DFT results

ZnRuBa₂O₆ (Fm3̄m, cubic), [111] axis strained uniaxially by -1%
functional: GGA-PBEsol
remark: not the ground state
near-Fermi-level density of states (DOS, window half-width ≈ 0.2 eV): 0.518 states/eV per atom
spin polarization near E_F: 86.23 %
highest spin magnetic moment among all atomic sites: 1.021 Bohr magnetons
E_strained − E_unstrained: 0.808 meV per atom
uniaxial stress (tension positive): -2.023 GPa

AgZr₂Y₂ (I4/mmm, tetragonal)
functional: r²SCAN
near-Fermi-level density of states (DOS, window half-width ≈ 0.2 eV): 1.204 states/eV per atom

Al₂CuMo₅ (P4̄m2, tetragonal)
functional: r2SCAN-L
near-Fermi-level density of states (DOS, window half-width ≈ 0.2 eV): 0.619 states/eV per atom

MoHf (Cmm2, orthorhombic)
functional: HSE
near-Fermi-level density of states (DOS, window half-width ≈ 0.2 eV): 0.820 states/eV per atom

Fe₂TaZr (P4/mmm, tetragonal)
functional: HISS
near-Fermi-level density of states (DOS, window half-width ≈ 0.2 eV): 0.510 states/eV per atom
highest spin magnetic moment among all atomic sites: 3.118 Bohr magnetons

Y2AgGe (Amm2)
functional: r2SCAN+rVV10
near-Fermi-level density of states (DOS, window half-width ≈ 0.2 eV): 0.582 states/eV per atom
Fermi-surface average of v_F: 3.013 10⁵ m/s

ZrCoNiSi2 (I-4m2), +2% uniaxial strain along [001], other dimensions held
functional: AM05
near-Fermi-level density of states (DOS, window half-width ≈ 0.2 eV): 0.795 states/eV per atom
highest spin magnetic moment among all atomic sites: 0.000 Bohr magnetons
E_strained − E_unstrained: 4.834 meV per atom
uniaxial stress (tension positive): 5.928 GPa

TiRh2Al3 (P4/mmm), +0.75% biaxial strain in the (001) plane
functional: HISS
near-Fermi-level density of states (DOS, window half-width ≈ 0.2 eV): 0.260 states/eV per atom
E_strained − E_unstrained: 1.667 meV per atom
average in-plane stress (σ_xx + σ_yy)/2 (tensile > 0): 2.260 GPa

1T-TaS₂, [112̄0] axis strained uniaxially by +2.4%
functional: optB88-vdW
near-Fermi-level density of states (DOS, window half-width ≈ 0.2 eV): 0.567 states/eV per atom
Fermi-surface average of v_F: 4.813 10⁵ m/s
E_strained − E_unstrained: 5.422 meV per atom
uniaxial stress (tension positive): 3.479 GPa

GaNi₄Nb (C2/m, monoclinic), -1% (010) biaxial strain
functional: GGA-PBEsol
near-Fermi-level density of states (DOS, window half-width ≈ 0.2 eV): 0.611 states/eV per atom
E_strained − E_unstrained: 1.249 meV per atom
average in-plane stress (σ_xx + σ_yy)/2 (tensile > 0): -1.879 GPa

CoRuZrP₂ (I4̄m2, tetragonal)
functional: r²SCAN
near-Fermi-level density of states (DOS, window half-width ≈ 0.2 eV): 0.396 states/eV per atom
orientationally averaged unscreened plasma frequency: 4.631 eV
ħω_p,ab: 3.971 eV
c-axis Drude plasma frequency: 5.727 eV
ρ_0λ averaged over transport directions: 12.75 10⁻¹⁶ Ω m²
basal-plane ρλ: 16.71 10⁻¹⁶ Ω m²

Ni3Si (Pm-3m), -1% uniaxial strain along [110]
functional: HSE
near-Fermi-level density of states (DOS, window half-width ≈ 0.2 eV): 0.331 states/eV per atom
Fermi-surface average of v_F: 1.979 10⁵ m/s
E_strained − E_unstrained: 0.962 meV per atom
uniaxial stress (tension positive): -3.103 GPa

In₂Au₃Ni (P3̄m1, trigonal)
functional: LDA
near-Fermi-level density of states (DOS, window half-width ≈ 0.2 eV): 0.318 states/eV per atom

Al₃BN₂As₂ (P3m1, trigonal), fixed Al₃BN₂P₂ cell
functional: HISS
near-Fermi-level density of states (DOS, window half-width ≈ 0.2 eV): 0.040 states/eV per atom

Y3PtZn3Si2 (P-62m)
functional: r²SCAN
near-Fermi-level density of states (DOS, window half-width ≈ 0.2 eV): 0.391 states/eV per atom

Zn₂Au₂Pd (R3̄m, rhombohedral)
functional: HISS
near-Fermi-level density of states (DOS, window half-width ≈ 0.2 eV): 0.180 states/eV per atom